Calculations on Mg₅Au₆Ga in Immm with DFT-r2SCAN yield an average Bader volume of Mg of 5.7 Å^3, an average Bader volume of Au of 27.7 Å^3 and an average Bader volume of Ga of 13.7 Å^3.